Compound & Symmetry & Functional & Result \\
\hline
LaRh3C & Pm-3m & r2SCAN & La 5d orbital occupancy per atom 2.1; occupied La 5d band center relative to the Fermi level -3.37 eV; La 4f orbital occupancy per atom 0.3; occupied La 4f band center relative to the Fermi level -2.58 eV; Rh 4d orbital occupancy per atom 8.1; occupied Rh 4d band center relative to the Fermi level -2.86 eV \\
Na₅TaS₄Cl₂ & Amm2, orthorhombic & r2SCAN+rVV10 & electron effective mass for density of states calculations 2.0 m₀; effective DOS Nc (T = 300 K) 7e+19 per cm³; energy of the next conduction band above the lowest one 0.01 eV; hole mass 1.4 m₀; density-of-states mass md* for holes 2.8 m₀; hole effective density of states (Nv) at 300 K 1.2e+20 per cm³ \\
ZrTiTaNb & F4̄3m, cubic & r2SCAN & unscreened plasma energy of the conduction electrons 5.81 eV; lowest plasmon energy 9.87 eV; plasmonic quality factor −ε1/ε2 at 633 nm 0.28; absorptance averaged over the solar spectrum in the opaque limit 37 %; visible light transmission (VLT) through a 10 nm film 34 %; mean interband ε″ (800–2500 nm) 36 \\
Na₂BaCeBr₈ & P2/m, monoclinic & r2SCAN+rVV10 shifted to the HSE06 gap & principal refractive index at 589 nm (18° from a) 1.86; refractive index along the b axis at 589 nm 1.97; refractive index at 18° from [001] at a wavelength of 589 nm 2.02 \\
GeWO₄ & C2/c, monoclinic & r2SCAN+U & mean Bader basin volume V_Bader of Ge 14.3 Å³; mean Bader basin volume V_Bader of W 9.1 Å³; mean Bader basin volume V_Bader of O 13.3 Å³ \\
GdAcO₃ & Pnma, orthorhombic & r2SCAN & electron effective mass for density of states calculations 0.37 m₀; effective DOS Nc (T = 300 K) 5.7e+18 per cm³; energy distance to the next-lowest conduction band with the same spin orientation 0.35 eV; hole mass 4.4 m₀; density-of-states mass md* for holes 11 m₀; hole effective density of states (Nv) at 300 K 9.4e+20 per cm³ \\
VFeRh₂ & P4/mmm, tetragonal & r2SCAN & imaginary part of the interband dielectric function at 3 eV 24; imaginary part of the interband dielectric function at 5 eV 7.1 \\
ScHf₃As₄ & I4/mmm, tetragonal & r2SCAN & computed band gap including spin-orbit coupling 0.00 eV \\